Compound	System	Functional	Length of the new Si-O bond in the product [Å]	Length of the new H-O bond in the product [Å]
hydroxylated α-cristobalite SiO2(101) with 4.9 single silanols per nm²	reaction O-H* + Si(nPr)(OMe)3 → O-Si(nPr)(OMe)2* + MeOH (first ligand exchange), 1.63 nm² supercell	r²SCAN+rVV10	1.63	0.96